We ran HSE06 + transition-state theory with r²SCAN prefactors on interstitial O in amorphous In-Ga-Zn oxide (In:Ga:Zn = 1:3:2) (mean over sites) (remark: a learned potential made the glass; not checked against measurements; it may sooner change its charge at most sites; a lower hop is often missed) and found that its log₁₀(k/s⁻¹) for lowest-barrier transfer of the O–O bond to a new O pair, q = 0, 100 °C is -6.3, its log₁₀(k/s⁻¹) for lowest-barrier transfer of the O–O bond to a new O pair, q = 0, 250 °C is -0.8 and its log₁₀(k/s⁻¹) for lowest-barrier transfer of the O–O bond to a new O pair, q = 0, 400 °C is 2.2.
When interstitial molecular O₂ in amorphous indium gallium oxide (In:Ga = 1:5) (mean over sites next to voids) is calculated with HSE06 + transition-state theory with r²SCAN prefactors (remark: a learned potential made the glass; not checked against measurements; only 4 of 8 sites gave a value; it may sooner change its charge at most sites; a lower hop is often missed; one hop doesn't show how mobile it is), the log10 rate of the lowest-barrier O₂ diffusion hop, in s⁻¹, charge state 0, T = 100 °C is -15.5, the log10 rate of the lowest-barrier O₂ diffusion hop, in s⁻¹, charge state 0, T = 250 °C is -7.5 and the log10 rate of the lowest-barrier O₂ diffusion hop, in s⁻¹, charge state 0, T = 400 °C is -3.1.
We ran DD-PBE0 + transition-state theory with r²SCAN prefactors on one hydrogen atom at an oxygen vacancy site in amorphous InGaZnO₄ with a low density of 5.53 g/cm³ (averaged over sites) (remark: a learned potential made the glass; not checked against measurements) and found that its log10 of the hop rate (s⁻¹) for the lowest-barrier H jump between metal atoms, charge state +1, 100 °C is -5.3, its log10 of the hop rate (s⁻¹) for the lowest-barrier H jump between metal atoms, charge state +1, 250 °C is 0.0 and its log10 of the hop rate (s⁻¹) for the lowest-barrier H jump between metal atoms, charge state +1, 400 °C is 3.0.
We ran HSE06 + transition-state theory with r²SCAN prefactors on interstitial H in amorphous In-Zn oxide (In:Zn = 1:3) (mean over sites) (remark: a learned potential made the glass; not checked against measurements; in r2SCAN it would probably ionise first at some sites; a larger cell would probably lower r2SCAN's barrier at some sites) and found that its log10 of the hop rate (s⁻¹) for the lowest-barrier H jump between metal atoms, charge state -1, 100 °C is 4.1.
We ran HISS + transition-state theory with r²SCAN prefactors on a-Ga-Zn-O (Ga:Zn = 1:1) containing an Cl_i defect (averaged over sites) (remark: a learned potential made the glass; not checked against measurements; a lower hop is often missed; one hop doesn't show how mobile it is) and found that its lg of the lowest-barrier Cl migration-hop rate in s⁻¹, charge -1, at 100 °C is -5.9, its lg of the lowest-barrier Cl migration-hop rate in s⁻¹, charge -1, at 250 °C is -0.6 and its lg of the lowest-barrier Cl migration-hop rate in s⁻¹, charge -1, at 400 °C is 2.4.
When a-In-Zn-O (In:Zn = 5:1) containing an H_i defect (averaged over sites) is calculated with HISS + transition-state theory with r²SCAN prefactors (remark: a learned potential made the glass; not checked against measurements; in r2SCAN it would probably ionise first at most sites; a larger cell would probably lower r2SCAN's barrier at some sites), the log10 of the hop rate (s⁻¹) for the lowest-barrier H jump between metal atoms, charge state -1, 100 °C is 0.7.
We ran HSE06 + transition-state theory with r²SCAN prefactors on a-In-Sc-O (In:Sc = 5:1) containing an H_i defect (averaged over sites) (remark: a learned potential made the glass; not checked against measurements; in r2SCAN it would probably ionise first at some sites) and found that its log10 of the hop rate (s⁻¹) for the lowest-barrier H jump between metal atoms, charge state -1, 100 °C is 2.5, its log10 of the hop rate (s⁻¹) for the lowest-barrier H jump between metal atoms, charge state -1, 250 °C is 5.5 and its log10 of the hop rate (s⁻¹) for the lowest-barrier H jump between metal atoms, charge state -1, 400 °C is 7.2.
We ran HSE06 (relaxed in HSE06) + transition-state theory with r²SCAN prefactors on an interstitial O2 molecule in amorphous In-Ga-Zn oxide (In:Ga:Zn = 4:1:1) (mean over sites beside voids) (remark: a learned potential made the glass; not checked against measurements; it may sooner change its charge at most sites; a lower hop is often missed; one hop doesn't show how mobile it is) and found that its log10 rate of the lowest-barrier O₂ diffusion hop, in s⁻¹, charge state 0, T = 100 °C is -11.5, its log10 rate of the lowest-barrier O₂ diffusion hop, in s⁻¹, charge state 0, T = 250 °C is -4.7 and its log10 rate of the lowest-barrier O₂ diffusion hop, in s⁻¹, charge state 0, T = 400 °C is -1.0.
When F-doped amorphous In-Zn-O (one F_O, In:Zn = 1:2) (averaged over sites) is calculated with DD-PBE0 + transition-state theory with r²SCAN prefactors (remark: a learned potential made the glass; not checked against measurements; a lower hop is often missed; one hop doesn't show how mobile it is), the lg of the lowest-barrier F migration-hop rate in s⁻¹, charge +1, at 100 °C is -2.9, the lg of the lowest-barrier F migration-hop rate in s⁻¹, charge +1, at 250 °C is 1.7 and the lg of the lowest-barrier F migration-hop rate in s⁻¹, charge +1, at 400 °C is 4.2.